Task: estimate the r2SCAN+rVV10 result for CaInAs [P4/nmm].
Answer: real part of the dielectric constant at a wavelength of 633 nm 4.6 and imaginary relative permittivity (2nk) at 633 nm 8.8

Task: estimate the DFT (r2SCAN) result for LaHfIr2Zn [I-4m2].
Answer: real part of the dielectric constant at a wavelength of 633 nm 7.6 and imaginary relative permittivity (2nk) at 633 nm 22

Q: What does r2SCAN+rVV10 give for Ba2IrAuN [P4/mmm]?
A: The real part of the dielectric constant at a wavelength of 633 nm is 0.80 and the imaginary relative permittivity (2nk) at 633 nm is 7.7.

Task: estimate the DFT (r2SCAN) result for Ni7GaSb2 [I4/mmm].
Answer: real part of the dielectric constant at a wavelength of 633 nm -12 and imaginary relative permittivity (2nk) at 633 nm 18

Task: estimate the DFT (r2SCAN) result for Sc4NiPd3 [P4/mmm].
Answer: real part of the dielectric constant at a wavelength of 633 nm -3.7 and imaginary relative permittivity (2nk) at 633 nm 7.0

Q: What does DFT (r2SCAN) give for InHf4N2S [P-6m2]?
A: The real part of the dielectric constant at a wavelength of 633 nm is 0.90 and the imaginary relative permittivity (2nk) at 633 nm is 20.

Q: What does DFT (r2SCAN) give for Ti4Ni5Cu [P4/mmm]?
A: The real part of the dielectric constant at a wavelength of 633 nm is 5.5 and the imaginary relative permittivity (2nk) at 633 nm is 15.

Task: estimate the DFT (r2SCAN) result for ZnInGa [C2/m].
Answer: real part of the dielectric constant at a wavelength of 633 nm -40 and imaginary relative permittivity (2nk) at 633 nm 32

Task: estimate the r2SCAN+rVV10 result for BaRuSnP [P4/nmm].
Answer: real part of the dielectric constant at a wavelength of 633 nm -3.8 and imaginary relative permittivity (2nk) at 633 nm 12

Q: What does DFT (r2SCAN) give for TaCrGaC [P-3m1]?
A: The real part of the dielectric constant at a wavelength of 633 nm is 5.1 and the imaginary relative permittivity (2nk) at 633 nm is 20.

Q: What does DFT (r2SCAN) give for LaIr2Si2 [I4/mmm]?
A: The real part of the dielectric constant at a wavelength of 633 nm is 7.0 and the imaginary relative permittivity (2nk) at 633 nm is 14.

Task: estimate the DFT (r2SCAN) result for χ-WCo3.
Answer: real part of the dielectric constant at a wavelength of 633 nm 9.7 and imaginary relative permittivity (2nk) at 633 nm 44

Q: What does DFT (r2SCAN) give for Sr2Pd3SnGe4 [P-4m2]?
A: The real part of the dielectric constant at a wavelength of 633 nm is -5.7 and the imaginary relative permittivity (2nk) at 633 nm is 16.

Q: What does r2SCAN+rVV10 give for AgTa4Se6S2 [C2/m]?
A: The real part of the dielectric constant at a wavelength of 633 nm is 9.8 and the imaginary relative permittivity (2nk) at 633 nm is 3.6.

Task: estimate the DFT (r2SCAN) result for Sc3Cu2Ga9 [Immm].
Answer: real part of the dielectric constant at a wavelength of 633 nm 2.5 and imaginary relative permittivity (2nk) at 633 nm 34

Q: What does DFT (r2SCAN) give for YIr6B5 [C2/m]?
A: The real part of the dielectric constant at a wavelength of 633 nm is 9.6 and the imaginary relative permittivity (2nk) at 633 nm is 20.

Q: What does DFT (r2SCAN) give for SrMg6Ga2 [P4/mmm]?
A: The real part of the dielectric constant at a wavelength of 633 nm is -17 and the imaginary relative permittivity (2nk) at 633 nm is 24.

Q: What does r2SCAN+rVV10 give for SrPdBi2 [P4/nmm]?
A: The real part of the dielectric constant at a wavelength of 633 nm is -7.4 and the imaginary relative permittivity (2nk) at 633 nm is 7.3.

Task: estimate the DFT (r2SCAN) result for Y2PtZn [Amm2].
Answer: real part of the dielectric constant at a wavelength of 633 nm -8.8 and imaginary relative permittivity (2nk) at 633 nm 13

Task: estimate the DFT (r2SCAN) result for HfTi4Fe5 [P4/mmm].
Answer: real part of the dielectric constant at a wavelength of 633 nm 21 and imaginary relative permittivity (2nk) at 633 nm 37

Task: estimate the DFT (r2SCAN) result for ScAgGa [Imm2].
Answer: real part of the dielectric constant at a wavelength of 633 nm -4.6 and imaginary relative permittivity (2nk) at 633 nm 16

Task: estimate the DFT (r2SCAN) result for TaNbGe2As2 [P4mm].
Answer: real part of the dielectric constant at a wavelength of 633 nm 20 and imaginary relative permittivity (2nk) at 633 nm 16

Task: estimate the DFT (r2SCAN) result for B2 TiOs [Pm-3m].
Answer: real part of the dielectric constant at a wavelength of 633 nm 39 and imaginary relative permittivity (2nk) at 633 nm 27

Q: What does DFT (r2SCAN) give for CoSnSb [F-43m]?
A: The real part of the dielectric constant at a wavelength of 633 nm is 4.4 and the imaginary relative permittivity (2nk) at 633 nm is 18.